DFT results

[r²SCAN] Ba3AgHgSb3 (P-6): bulk modulus B = 35 GPa